{"compound": "triclinic C16H12Br2N4Zn", "space_group": "P-1, triclinic", "method": "r2SCAN+rVV10", "number of electrons in occupied 1s states per H atom": 0.7, "centroid of the occupied H 1s PDOS (E_VBM = 0) [eV]": -5.67, "number of electrons in occupied 4p states per Br atom": 5.7, "centroid of the occupied Br 4p PDOS (E_VBM = 0) [eV]": -0.51}